compound; space group; system; method; remark; result
amorphous SiO2 with 4.1×10¹⁴ OH/cm²; -; "reaction Ru(chd)(CO)3 → Ru(chd)(CO)2* + CO (Ru(chd)(CO)3 = tricarbonyl(1,3-cyclohexadiene)ruthenium) at a full inhibitor layer of acetic acid (bound by AcOH + OH* → C2H3O2* + H2O; 3.4 per nm²), less one molecule per cell,, 1.45 nm² surface unit cell, gas-phase pressure of 10 Pa"; transition-state theory on optB88-vdW//r2SCAN+rVV10; "not checked against measurements; one patch of a glass that a learned potential made; the slab has a lower form; with estimated vibrations"; "Arrhenius activation energy for reaction from the adsorbed state (250 °C) 1.45 eV; log10 of the rate constant from the adsorbed state in s⁻¹ at 250 °C 0.3; decadic logarithm of the reverse reaction rate constant, k in s⁻¹, at 250 °C 11.7; k_B T² d ln k_des/dT for the gaseous product at 250 °C 0.16 eV; log10(k_des/s⁻¹) of the gaseous product at 250 °C 11.9; log10 of the reaction probability per surface collision at 250 °C -10.7"
amorphous In-Ga-Zn oxide (In:Ga:Zn = 3:1:2); -; "Zn atom (bonded to 3 O; to 4 O without the defect; 1.70 Å from the defect) at an O vacancy (charge 0; the missing O was bonded to 2 In and 2 Zn; nearest metals Zn at 1.7 Å, In at 2.0 Å, Zn at 2.3 Å, In at 2.5 Å and In at 3.2 Å)"; HSE06 on r2SCAN geometries; "such values missed their lab check; a learned potential made the glass; it may ionize in a larger cell"; zinc-67 quadrupolar coupling C_Q 20.2 MHz
a-InGaZnO4 at a low density of 5.53 g/cm³; -; "Zn atom (with a share of the trapped electrons; neighbours O at 1.90 and 1.94 Å; nearest metal Ga at 2.57 Å; 1.44 Å from the defect) at an O vacancy (charge 0; the missing O was bonded to 1 In, 1 Ga and 1 Zn; nearest metals Zn at 1.4 Å, Ga at 1.7 Å, In at 1.9 Å, Zn at 2.8 Å and Zn at 3.4 Å)"; r2SCAN ΔSCF; "not checked against measurements; a learned potential made the glass"; Zn 2p chemical shift in binding energy, referenced to the average of all Zn sites in the defect-free film 0.37 eV
C2H2 on the Al-terminated (110) surface of Al3Ti; -; -; r2SCAN+rVV10//rev-vdW-DF2; the same calculation in rev-vdW-DF2 missed its lab check; "energy of adsorption (negative = exothermic) -2.40 eV; formation energy referenced to gas-phase CH4 and H2 2.51 eV"
unsupported (-101) nanosheet comprising 8 cationic layers of m-ZrO2 (P21/c); -; bare slab, in-plane cell relaxed, areas from the unrelaxed cell; one-shot HSE06 on r2SCAN+rVV10 orbitals and geometries; "this method missed its lab check; the k-mesh can miss a band edge"; ionisation potential from the bulk valence band maximum averaged over the two faces 7.55 eV
polar o-phase (Pca21) ZrO2(001) capacitor with SrO-terminated SrVO3(001) top and bottom electrodes shorted together; -; 8 cation planes thick, cubic perovskite SrVO3 strained to fit the film, abrupt single-domain model, polarization counted from cubic fluorite, at the interface that the polarization points away from; r2SCAN+rVV10; "not checked against measurements; the electrode is strained by up to 6.3%"; "density of atomic contacts across the interface between film-side O and electrode-side Sr 15.0 per nm²; minimum d(O–Sr) across the interface (film O, electrode Sr) 2.46 Å; average contact length d_avg from oxygen in the film to strontium in the electrode 2.50 Å; density of atomic contacts across the interface between film-side Zr and electrode-side Sr 30.0 per nm²; minimum d(Zr–Sr) across the interface (film Zr, electrode Sr) 3.71 Å; average contact length d_avg from zirconium in the film to strontium in the electrode 3.99 Å"
diamond-cubic Ge; -; Sb_Ge, using elemental reference phases for the atomic chemical potentials; r2SCAN with HSE06 band edges; "an unsure finite-size correction; not checked against measurements"; "defect formation energy at mid-gap 0.71 eV; defect charge state q (E_F at midgap) 1 e"
gas-phase ligand exchange Si(CH3)3(N(CH3)2) + Zn(C2H5)2 → Si(CH2CH3)(CH3)3 + Zn(N(CH3)2)(C2H5); -; -; r2SCAN-D4//ωB97X-D3(BJ); not checked against measurements; enthalpy of reaction at 298 K 14.5 kJ/mol
La-doped rocksalt Ga0.75Sc0.25N with 4.17% of the cation sites substituted; -; unstressed, disorder represented by a single Ga34Sc12La2N48 quasirandom cell; r2SCAN+rVV10; -; volume per cation 21.66 Å3
amorphous Al2O3 with 7.2 OH per nm²; -; "reaction Ru(tmm)(CO)3 → Ru(tmm)(CO)2* + CO (Ru(tmm)(CO)3 = tricarbonyl(trimethylenemethane)ruthenium) at a full inhibitor layer of acetic acid (bound by AcOH + OH* → C2H3O2* + H2O; 5.4 per nm²), 1.11 nm² cell"; HSE06-D3(BJ)//r2SCAN+rVV10; "not checked against measurements; a surface atom is drawn up, over an unknown barrier; one patch of a glass that a learned potential made; the reference layer relaxed to a lower form; the slab has a lower form"; "energy change of reaction from isolated reactants to adsorbed products 1.99 eV; reaction energy from the separated reactants to the separated products 2.16 eV"
Ti adatom on free-standing single-layer hexagonal BN with a four-atom vacancy (one N plus its three nearest neighbours) whose 6 rim atoms are singly H-terminated; -; at its adsorption site; r2SCAN+rVV10; -; "Bader charge on the Ti atom 0.37 e; Hirshfeld moment on Ti 3.20 μB; spin moment of the whole cell (N↑ − N↓) 4 μB; d_min(Ti–N) 2.42 Å; d_min(Ti–B) 2.46 Å"
gaseous CoH(CO)2; -; name: dicarbonylhydridocobalt; ωB97M-V//ωB97X-D3(BJ); spin-contaminated; "E(cation, optimized) − E(cation, neutral geometry) -1.08 eV; energy change on structural relaxation of the anion after vertical electron attachment -0.36 eV"
neutral Ni atom interacting with a neutral Au atom in vacuum; -; unrestricted formalism, lowest electronic state obtained; scalar-relativistic r2SCAN; -; "net unpaired electron count at an internuclear distance of 1.4 Å 1; net unpaired electron count at an internuclear distance of 1.5 Å 1; net unpaired electron count at an internuclear distance of 1.6 Å 1; net unpaired electron count at an internuclear distance of 1.8 Å 1; net unpaired electron count at an internuclear distance of 2 Å 1; net unpaired electron count at an internuclear distance of 2.2 Å 1"
a-In-Zn-O (cation ratio In:Zn = 1:3); -; "Zn atom (bonded to 4 O; 2.75 Å from the defect) at interstitial H (charge +1; as a hydroxyl; nearest metals Zn at 2.3 Å, In at 2.7 Å, Zn at 2.7 Å, Zn at 2.8 Å and In at 2.8 Å)"; r2SCAN; "such values missed their lab check; a learned potential made the glass"; "zinc-67 quadrupolar coupling C_Q 18.5 MHz; electric field gradient asymmetry parameter 0.57"
gaseous SiCl(NHMe); -; name: chloro(methylamido)silicon; ωB97M-V//ωB97X-D3(BJ); -; E(cation, optimized) − E(cation, neutral geometry) -0.56 eV
AlN(0001) with co-adsorbed H on surrounding sites; -; "reaction H2(g) + Cl* → H* + HCl(g) (exchange with a surface group; the molecule's H atom bonds to the surface group's Cl atom, and the rest of the molecule stays on the surface) at a surface Al atom, H coverage of 3/4 monolayer, adjacent Al-H group, surface supercell of 1.00 nm²"; HSE06-D3(BJ)//r2SCAN+rVV10; not checked against measurements; reaction energy from separated reactants to separated products 1.60 eV
the reaction NiI* → Ni* + I* on Ni/Si-terminated NiSi(111); -; -; RPBE//rev-vdW-DF2; -; E_TS − E_IS, with the adsorbed reactant as initial state 0.46 eV
outward diffusion of O at the ferromagnetic Co(0001) surface; -; θ_O = 2.1 nm⁻², IS: lowest subsurface minimum at depth ≤ 2.15 Å, FS: lowest on-surface minimum; BEEF-vdW on rescaled rev-vdW-DF2 geometries; -; zero-point-exclusive overall barrier height 0.00 eV
an isolated pair of neutral Ru and Lu atoms; -; lowest electronic state found, head-on collision, by centre-of-mass energy; scalar-relativistic ωB97M-V; not checked against measurements; "closest-approach distance at 1000 eV 0.705 Å; closest-approach distance at 3000 eV 0.522 Å"
monoclinic Ga2O3; -; C_O, on O bonded to 3 Ga at 1.91 Å on average, magnetization 0 μB per cell at charge +4 and 1 μB per cell at charge +3, not the lowest-energy form at charge +4; DD-r2SCAN; "it has rearranged away from the named sites; one charge is never the lowest (negative U); an unsure charge correction"; "generalised configuration coordinate offset ΔQ between the +4 and +3 charge states 3.02 amu^½ Å; max. atomic displacement, +4/+3 0.20 Å"
monoclinic ordered Ga0.125Al0.875N; Cm, no. 8; Co_i, ordered alloy; HSE06; "a lower state may be missing; this method missed its lab check"; lowest stable charge state q -1 e
hcp Ti; -; Mg_Ti-V_Ti pair, most stable configuration on the diffusion path; PBEsol; "a rival form or path lies close; this method missed its lab check"; trace of the relaxation volume tensor -3.3 Å3
gas-phase dissociation AlHEt2⁻ → AlEt2⁻ + H; -; -; ωB97M-V//ωB97X-D3(BJ); "not checked against measurements; the ion is at best metastable"; ΔE_diss(0 K) 2.63 eV
tetragonal (P42/nmc) Hf0.5Zr0.5O2:Y with Y at a cation-site fraction of 12.5% and compensating V_O at an O-site fraction of 3.12%; -; lattice-matched to the polar phase's (001) plane under 0% biaxial strain, own minimum-energy orientation, cation disorder from a single Hf14Zr14Y4O62 SQS; r2SCAN+rVV10; the tetragonal cell is distorted, and is tetragonal only on average; "volume per cation 34.11 Å3; mean in-plane stress (tensile positive) 1.6 GPa"
free-standing monolayer WSi2N4; -; -; rev-vdW-DF2; such values missed their lab check; E_VBM − E_vac -5.35 eV
clean Si(001)-2×1, with one Sn atom in the nearest like top site that isn't bonded to the site; -; reaction SiH2Cl2(g) → SiHCl2* + H* (dissociative adsorption) at the two atoms of one dimer (bare Si and bare Si), 2.36 nm² cell; transition-state theory on rev-vdW-DF2//r2SCAN+rVV10; r2SCAN+rVV10 missed its lab check on barriers; "log10 of the reaction rate per free site in s⁻¹ from the gas at 1 Torr and 400 °C 1.8; log10 of the reaction rate per free site in s⁻¹ from the gas at 1 Torr and 600 °C 1.8; log10 of the reaction rate per free site in s⁻¹ from the gas at 1 Torr and 800 °C 1.7; log10 of the reaction rate per free site in s⁻¹ from the gas at 1 Torr and 1000 °C 1.8; common logarithm of the rate constant in s⁻¹ for the adsorbed reactant to cross the barrier at 400 °C 9.3; common logarithm of the rate constant in s⁻¹ for the adsorbed reactant to cross the barrier at 600 °C 9.9"
otherwise H-covered diamond(111); -; "reaction CH3* → CH2* + H* (decomposition of an adsorbed fragment; the group's H moves to a surface C atom that is two bonds from its site) at two neighbouring top atoms (C-CH3 and bare C), in-plane supercell area of 0.88 nm²"; r2SCAN+rVV10; -; "outward dipole moment of the cell at the transition state relative to the unreacted surface -0.01 e Å; change in the cell's outward dipole (with the products adsorbed, from the surface before the step) 0.04 e Å"
elementary step AlH2I* → AlHI* + H* on the Al-terminated (110) surface of γ-TiAl; -; -; harmonic transition-state theory on RPBE//rev-vdW-DF2; -; "300 °C reverse rate constant per site at unit coverages, log10(k/s⁻¹) 9.0; log₁₀ of the surface reaction probability per collision from the gas phase at 300 °C 0.0"
reaction HI* → H* + I* on Mo/N-terminated β-Mo2N(001); -; -; optB88-vdW//rev-vdW-DF2; the same calculation in rev-vdW-DF2 missed its lab check; "E_TS − E_IS, with the adsorbed reactant as initial state 0.14 eV; transition-state level on the energy profile, with the gas-phase reactant as zero -0.68 eV"
gaseous MnF4; -; name: manganese tetrafluoride; binary-encounter-Bethe (BEB) theory on Hartree-Fock orbitals with an ωB97M-V threshold; "not checked against measurements; its ionization threshold is unsure; Hartree-Fock's electronic state may differ from DFT's"; "total electron-impact ionization cross section Q_ion(15 eV) 0.0317 Å²; total electron-impact ionization cross section Q_ion(20 eV) 0.302 Å²; total electron-impact ionization cross section Q_ion(30 eV) 2.11 Å²; total electron-impact ionization cross section Q_ion(50 eV) 4.35 Å²; total electron-impact ionization cross section Q_ion(70 eV) 5.43 Å²; total electron-impact ionization cross section Q_ion(100 eV) 6.08 Å²"
bare GaN(10-10) surface; -; "Cl atom (in Cl3Hf; bonded to Hf) of the adsorbed product of the step HfCl4 → HfCl3* + Cl*, surface coverage 1.01 nm⁻²"; r2SCAN ΔSCF on r2SCAN+rVV10 geometries; "its lab check passed, but had no case like this; the product may have lower forms"; chlorine 2p3/2 ionisation energy referred to the adsorbate-free surface's vacuum level after calibration against a single measured line 204.29 eV
4H-SiC; -; Na_C, 4H, C(h) site, q = +3, Na off-site in an interstitial-vacancy-like geometry, no phonon-carrier scattering, n_def = 1e20 cm⁻³; PBEsol (partly with r2SCAN force constants) + T-matrix and Boltzmann transport; "the same calculation in r2SCAN missed its lab check on dopants that give free carriers; the defect's scattering is probably a little low; from a small supercell, whose images affect the defect strongly; rough, as a distortion around the defect is nearly unstable"; "average inverse relaxation time for phonon-defect scattering at 2 THz (force-constant change ΔK only) 3.3 ns⁻¹; average inverse relaxation time for phonon-defect scattering at 3 THz (force-constant change ΔK only) 250 ns⁻¹; average inverse relaxation time for phonon-defect scattering at 4 THz (force-constant change ΔK only) 250 ns⁻¹; average inverse relaxation time for phonon-defect scattering at 6 THz (force-constant change ΔK only) 56 ns⁻¹; average inverse relaxation time for phonon-defect scattering at 8 THz (force-constant change ΔK only) 150 ns⁻¹; average inverse relaxation time for phonon-defect scattering at 12 THz (force-constant change ΔK only) 150 ns⁻¹"